Crystal	Space group	System	Functional	Remark	Interaction energy of the pair (negative for attraction) [eV]
Mg8O7N	Fmmm	close pair	DFT-PBE	doubtful: it includes the strain energy of another functional's geometry	-0.557
Ge3Sc6Sb6As2Te19	No. 157	intermediate defect pair	DFT (LDA)	-	0.029
Tl6SeI5	No. 1	intermediate defect pair	r²SCAN+rVV10	-	-0.400
Si6ON7	No. 1	pair in the far arrangement	PBE+D3	doubtful: it includes the strain energy of another functional's geometry	-2.064
Te8I	No. 5	pair in the far arrangement	PET-OMat-S+D3(BJ) (machine-learned potential)	doubtful: it relaxed to a cell whose proportions differ from the given one's by over 8%	-0.105
Zr2Mo2S7Br	P3m1	middle pair	PBE+D3(BJ)	-	1.167
W9Ge6Si10Sb2	No. 12	pair in the far arrangement	rev-vdW-DF2	doubtful: it includes the strain energy of another functional's geometry	-0.206
Ge3Si8P	No. 8	dopants close together	MACE-MPA-0 (machine-learned potential)	-	0.376
Ga7FeSe8	No. 156	dopants close together	MACE-MPA-0+D3(BJ) (machine-learned potential)	-	0.113
AlGe10Si	No. 1	dopants close together	DFT-PBEsol	doubtful	0.510
Si6CN7	No. 6	pair in the far arrangement	DFT (LDA)	doubtful: it includes the strain energy of another functional's geometry	-0.052
In3Al6CN8	No. 1	pair in the far arrangement	PBE+D3(BJ)	doubtful: it includes the strain energy of another functional's geometry	0.004
Hf4S5ClSe2	Cm	close pair	PET-OMat-S (machine-learned potential)	doubtful: it includes the strain energy of another functional's geometry	0.129
Ta2Nb13C6N9	No. 8	pair in the far arrangement	PET-OMAD-S (machine-learned potential)	-	-0.018
Si8Ge7S	R3m	far pair	DFT-r2SCAN	doubtful: it includes the strain energy of another functional's geometry	0.411
GaAl6SiAs8	No. 1	dopants close together	PBE+D3(BJ)	doubtful: it includes the strain energy of another functional's geometry	-0.131
Na8CdSb3	No. 8	dopants close together	DFT-r2SCAN	doubtful: it includes the strain energy of another functional's geometry	-0.579
Li5CuNb2S8	No. 115	pair in the far arrangement	DFT-r2SCAN	-	0.122
Pb7SbS8	No. 8	dopants close together	DFT-PBEsol	doubtful	0.041
Sb4PTe5	-	two-dimensional crystal, intermediate defect pair	SevenNet-0+D3(BJ) (machine-learned potential)	-	-0.074
Sn2Pt2SbS7	Pm	middle pair	PBE+D3(BJ)	doubtful	-0.167
Al5GeH18	No. 8	intermediate defect pair	DFT-PBE	doubtful: it includes the strain energy of another functional's geometry	-0.513
Hg9Zn9P2S16	No. 8	intermediate defect pair	DFT-r2SCAN	doubtful: the reference from which the result counts may be unsound	-0.237
Pt4S2SbSe5	No. 6	intermediate defect pair	vdW-DF	doubtful: it includes the strain energy of another functional's geometry	0.016
Mg3Ni18Pt2B6	No. 71	dopants close together	PET-OMat-S (machine-learned potential)	-	0.202
Ga8SbAs7	No. 115	pair in the far arrangement	DFT-PBE	-	0.013
Al7SnSe6S2	No. 156	dopants close together	rVV10	doubtful: the reference from which the result counts may be unsound	-0.293
AgCu7PbN3	Cm	far pair	CHGNet 0.3.0 (machine-learned potential)	doubtful: the cells may differ in a second way, such as a distortion that only some of them made, so their differences needn't come from the stated change	-0.504
Al8As2PN5	No. 21	pair in the far arrangement	SCAN	doubtful: it includes the strain energy of another functional's geometry	0.498